DFT results

Pm$\bar{3}$m TiRu(110) grown on P$\bar{6}$2m SrAs(10$\bar{1}$0) by r²SCAN+rVV10 => shortest distance across 2.61 Å, interface dipole 2.01 eV
silver niobate/silver tantalate heterojunction, (001) orientation, at the in-plane lattice constant of PrScO$_{3}$ by a dielectric-dependent hybrid + spin-orbit coupling => hole barrier from the first layer into the second 0.202 eV, theoretical first layer's gap 2.210 eV, theoretical second layer's gap 3.173 eV
lanthanum/aluminum arsenide (001) by r²SCAN with HSE06 band edges (remark: this method failed a lab check: a barrier's change between two contacts on one III–V crystal; this method failed a lab check: a barrier's change between two nitrides or other such compounds on Si or Ge) => electron barrier 0.25 eV, hole barrier 1.75 eV
Fm$\bar{3}$m calcium telluride (100) grown on P$\bar{3}$m1 magnesium chloride (0001) by r²SCAN+rVV10 => work of separation 0.18 J/m², shortest distance across 3.89 Å, interface dipole 0.19 eV